Calculated properties

MgBi2Te4 (space group R-3m), neutral Te-on-Bi antisite, 28-atom cell, from the pure elements / rVV10 / energy of formation 1.3 eV